{"formula": "FeLa2NaO6", "sg": "P21/c", "xc": "r2SCAN+U", "magnetic moment [μB per atom]": 0.00}